Simulation summary

crystal  symmetry  case  theory  result
Cd5Se4S  No. 160  -  r2SCAN+rVV10  formation energy per atom -0.73 eV/atom
Co2LaGe2  No. 139  (116) face  DFT (r2SCAN)  specific surface energy 1.26 J m-2